[HSE06 (relaxed in HSE06)] substitutional hydrogen on an oxygen site (H_O) in amorphous SnO₂, mean over sites, Fermi level at the conduction band minimum, against ½O₂ and ½H₂ (remark: a learned potential made the glass; not checked against measurements): formation energy (charge +1) = 2.51 eV
[r2SCAN on r2SCAN+rVV10 geometries] hydroxylated (0001) slab of hexagonal La₂O₃ (OH coverage: 10.0 nm⁻²), surface O atom (bonded to 3 La, and to Al of the adsorbate; 0.4 Å below the adsorbate-free surface's top heavy atom) beside the adsorbed product of the step O-H* + O-AlMe2* → (O)2AlMe* + CH4 (earlier: AlMe3 monomer binds at O-H and loses Me as CH4), coverage 0.83 × 10¹⁴ cm⁻² (remark: one of several forms of this termination; the surface is metastable, as it has a lower form; the product may have lower forms; a little less sure, as it converged slowly): Bader charge of O (with the core hole, counting its charge) = -0.90 e